* InCrSe<sub>3</sub> (Pnma): r2SCAN+rVV10 vibrational free energy at 50 K 29 meV per atom, vibrational free energy at 100 K 24 meV per atom, vibrational free energy at 200 K 3 meV per atom, vibrational free energy at 298 K -29 meV per atom, vibrational free energy at 600 K -171 meV per atom, vibrational free energy at 1000 K -419 meV per atom
* SnGeO3 (R-3): r2SCAN+rVV10 vibrational free energy at 50 K 70 meV per atom, vibrational free energy at 100 K 68 meV per atom, vibrational free energy at 200 K 59 meV per atom, vibrational free energy at 298 K 43 meV per atom, vibrational free energy at 600 K -42 meV per atom, vibrational free energy at 1000 K -210 meV per atom
* strontium palladium platinum oxide (Sr2PdPtO6) (R-3): DFT (r2SCAN) vibrational free energy at 50 K 54 meV per atom, vibrational free energy at 100 K 52 meV per atom, vibrational free energy at 200 K 39 meV per atom, vibrational free energy at 298 K 17 meV per atom, vibrational free energy at 600 K -87 meV per atom, vibrational free energy at 1000 K -283 meV per atom
* CaTi<sub>2</sub>O<sub>5</sub> (Pmmn): DFT (r2SCAN) vibrational free energy at 50 K 72 meV per atom, vibrational free energy at 100 K 71 meV per atom, vibrational free energy at 200 K 63 meV per atom, vibrational free energy at 298 K 48 meV per atom, vibrational free energy at 600 K -32 meV per atom, vibrational free energy at 1000 K -194 meV per atom
* YSc(BO3)2 (R-3): DFT (r2SCAN) vibrational free energy at 50 K 97 meV per atom, vibrational free energy at 100 K 96 meV per atom, vibrational free energy at 200 K 89 meV per atom, vibrational free energy at 298 K 76 meV per atom, vibrational free energy at 600 K 7 meV per atom, vibrational free energy at 1000 K -136 meV per atom
* Sr<sub>2</sub>(CN<sub>2</sub>)F<sub>2</sub> (P-3m1): DFT (r2SCAN) vibrational free energy at 50 K 72 meV per atom, vibrational free energy at 100 K 70 meV per atom, vibrational free energy at 200 K 58 meV per atom, vibrational free energy at 298 K 37 meV per atom, vibrational free energy at 600 K -63 meV per atom, vibrational free energy at 1000 K -249 meV per atom
* Mn<sub>2</sub>Fe(CN)<sub>6</sub> (P-31m): DFT (r2SCAN) vibrational free energy at 50 K 105 meV per atom, vibrational free energy at 100 K 104 meV per atom, vibrational free energy at 200 K 96 meV per atom, vibrational free energy at 298 K 80 meV per atom, vibrational free energy at 600 K 2 meV per atom, vibrational free energy at 1000 K -151 meV per atom
* BaCaMgSbAs (Cmc2<sub>1</sub>): r2SCAN+rVV10 vibrational free energy at 50 K 25 meV per atom, vibrational free energy at 100 K 20 meV per atom, vibrational free energy at 200 K -3 meV per atom, vibrational free energy at 298 K -38 meV per atom, vibrational free energy at 600 K -187 meV per atom, vibrational free energy at 1000 K -445 meV per atom
* LiCu2SbS4 (I-42m): DFT (r2SCAN) vibrational free energy at 50 K 38 meV per atom, vibrational free energy at 100 K 34 meV per atom, vibrational free energy at 200 K 17 meV per atom, vibrational free energy at 298 K -10 meV per atom, vibrational free energy at 600 K -135 meV per atom, vibrational free energy at 1000 K -359 meV per atom
* Ga<sub>7</sub>AlSb<sub>8</sub> (F-43m): r2SCAN+rVV10 vibrational free energy at 50 K 28 meV per atom, vibrational free energy at 100 K 23 meV per atom, vibrational free energy at 200 K 0.0 meV per atom, vibrational free energy at 298 K -33 meV per atom, vibrational free energy at 600 K -178 meV per atom, vibrational free energy at 1000 K -431 meV per atom
* Ca<sub>2</sub>InRhO<sub>6</sub> (P2<sub>1</sub>/c): DFT (r2SCAN) vibrational free energy at 50 K 60 meV per atom, vibrational free energy at 100 K 59 meV per atom, vibrational free energy at 200 K 49 meV per atom, vibrational free energy at 298 K 32 meV per atom, vibrational free energy at 600 K -58 meV per atom, vibrational free energy at 1000 K -234 meV per atom
* In<sub>7</sub>GeIrO<sub>8</sub> (F-43m): DFT (r2SCAN) vibrational free energy at 50 K 51 meV per atom, vibrational free energy at 100 K 48 meV per atom, vibrational free energy at 200 K 35 meV per atom, vibrational free energy at 298 K 13 meV per atom, vibrational free energy at 600 K -94 meV per atom, vibrational free energy at 1000 K -294 meV per atom
* CsXeF<sub>7</sub> (P2<sub>1</sub>3): DFT (r2SCAN) vibrational free energy at 50 K 43 meV per atom, vibrational free energy at 100 K 38 meV per atom, vibrational free energy at 200 K 18 meV per atom, vibrational free energy at 298 K -11 meV per atom, vibrational free energy at 600 K -139 meV per atom, vibrational free energy at 1000 K -367 meV per atom
* Sc<sub>4</sub>Se<sub>5</sub>S (C2/m): DFT (r2SCAN) vibrational free energy at 50 K 31 meV per atom, vibrational free energy at 100 K 27 meV per atom, vibrational free energy at 200 K 8 meV per atom, vibrational free energy at 298 K -21 meV per atom, vibrational free energy at 600 K -155 meV per atom, vibrational free energy at 1000 K -391 meV per atom
* CoC<sub>2</sub>N<sub>4</sub>H<sub>2</sub> (Pnnm): DFT (r2SCAN) vibrational free energy at 50 K 155 meV per atom, vibrational free energy at 100 K 154 meV per atom, vibrational free energy at 200 K 148 meV per atom, vibrational free energy at 298 K 135 meV per atom, vibrational free energy at 600 K 71 meV per atom, vibrational free energy at 1000 K -59 meV per atom
* Ca<sub>2</sub>PtO<sub>4</sub> (Pbam): DFT (r2SCAN) vibrational free energy at 50 K 64 meV per atom, vibrational free energy at 100 K 63 meV per atom, vibrational free energy at 200 K 55 meV per atom, vibrational free energy at 298 K 40 meV per atom, vibrational free energy at 600 K -44 meV per atom, vibrational free energy at 1000 K -211 meV per atom